Computed values

Crystal, Space group, System, Theory, Result
NaSn2(AsO4)3, "R-3, #148", element: Sn, "r2SCAN+rVV10, harmonic", "lowest Γ-point optical phonon frequency (r2SCAN, negative if imaginary) 49 cm-1; r2SCAN frequency of the highest-lying Γ phonon before the LO-TO correction 998 cm-1; lowest cell-doubling phonon frequency (r2SCAN, negative if imaginary) 33 cm-1; frequency of the leading phonon instability in r²SCAN (negative, 0 if no mode is unstable) 0 cm-1; maximum phonon wavenumber at the r2SCAN level 1021 cm-1; ⟨ωph⟩ (r2SCAN) 399 cm-1"
Sc4O4(OH)3F, "Cm, #8", -, r2SCAN, mean atomic volume 10.1 Å³/atom
LiPd, "P-6m2, #187", -, PBEsol, electrical resistivity at 300 K 3.6 μΩ-cm
defect wurtzite C2HN3, -, -, "r2SCAN, of the electrons alone, at long wavelengths", optical refractive index 2.133; Δn 0.065